Compound & Space group & Case & Theory & Remark & Result \\
\hline
GdB2C & Pbam & temperature: 300 & Boltzmann equation in PET-OMat, on a structure that the potential relaxed and DFT didn't & without scattering by electrons or spins; metallic, and in good metals electrons carry most of the heat; the lattice part leaves out scattering by electrons, so may be too high & isotropic average of the lattice thermal conductivity κl at room temperature from MLP-based BTE calculations 43.01 W/mK; lattice thermal conductivity along the most conductive direction at room temperature from the Boltzmann transport equation with a machine-learned potential 47.03 W/mK; smallest eigenvalue of κ_lat (ML potential, phonon BTE, T = 300 K) 40.52 W/mK; κL anisotropy (max/min) at room temperature from the phonon BTE with an ML potential 1.16; κL,avg (300 K, isotopically pure, BTE, MLIP) 48.25 W/mK; aa component of the lattice thermal conductivity tensor at room temperature (phonon Boltzmann equation, ML interatomic potential) 47.03 W/mK \\
BaO₇Sr₂Tc₂ & I4/mmm, no. 139 & - & r²SCAN & - & compression modulus 154 GPa \\
AlGe₂Mn₂ & C2/m, no. 12 & no spin & r²SCAN & - & ΔEf 0.29 eV per atom \\
half-Heusler MgNiSb & F-43m & (100) surface, no spin & r²SCAN & - & surface energy 1.23 J/m² \\
B₆Cd₃Ti₄ & P6̄m2, no. 187 & plane: (0 0 1), along: 1 0 0 & r²SCAN & - & τ_ideal on (001) along [100] 3.4 GPa; shear strain at maximum shear stress 6 % \\
InO₆SbZr & P6₃22, no. 182 & - & r2SCAN+rVV10 & - & atomic volume 12.4 Å3/atom \\
Al3B2 & Pn-3m & - & r²SCAN & - & atomic volume 13.5 Å3/atom \\
Au₂MgS₂ & I4₁/amd, no. 141 & - & r2SCAN+rVV10 & - & atomic volume 20.4 Å3/atom \\
BrFeO & Pca2₁, no. 29 & - & r2SCAN+U+rVV10 & - & density 3.86 g/cc; energy relative to the most stable decomposition products 96 meV/atom \\
MoSe₃ & P2, no. 3 & - & r2SCAN+rVV10 & - & ΔEf -0.54 eV per atom \\
ZnGe2(NH3)2(CH3)2SeS3 & P1 & - & r²SCAN & - & electronic dielectric permittivity εel (r2SCAN meta-GGA) 2.57 \\
GaMg₂MnNi₂ & C2, no. 5 & - & r²SCAN & - & shear modulus μ 55 GPa; modulus of elasticity 138 GPa \\
Ag₃AsSn₆ & Pm, no. 6 & - & r²SCAN & - & ΔEf 0.03 eV per atom \\
Cd33Br64 & R-3 & - & r2SCAN+rVV10 & - & density 5.61 g/cc; energy relative to the most stable decomposition products 99 meV/atom; cohesive energy per atom 2.37 eV per atom \\
AlO₄P & Fd3̄m, no. 227 & (210) surface & r²SCAN & - & surface energy 0.82 J/m² \\
AsF₅MnSr₃ & P4/nmm, no. 129 & - & r2SCAN+U & - & compression modulus 65 GPa \\
Ir₉Mn₃Ru₄ & R3̄m, no. 166 & - & r²SCAN & - & compression modulus 293 GPa \\
Ca₂Si & Fm3̄m, no. 225 & - & r2SCAN+rVV10 & - & compression modulus 40 GPa \\
CuLaSiTa & P4/nmm, no. 129 & - & r²SCAN & - & density 8.43 g/cc; energy relative to the most stable decomposition products 79 meV/atom; cohesive energy per atom 5.56 eV per atom; Fermi-level density of states 0.52 per eV per atom \\
LiLa4ScTiO10 & P21 & (101) surface & r²SCAN & - & surface energy 1.05 J/m² \\
Fe₃O₁₅Rh₇ & P6₃/mcm, no. 193 & - & r2SCAN+U & - & magnetic moment per atom 0.20 Bohr magnetons per atom \\
wurtzite BeSe & - & (112̄0) surface & r²SCAN & - & surface energy 0.50 J/m² \\
B₂Ca₂NiRh₅ & P4/mbm, no. 127 & - & PBEsol & - & ΔEf -0.41 eV per atom \\
Ir₂O₇Ti & P2, no. 3 & - & r2SCAN+rVV10 & - & density 8.13 g/cc; energy relative to the most stable decomposition products 41 meV/atom; cohesive energy per atom 5.58 eV per atom; Fermi-level density of states 0.29 per eV per atom \\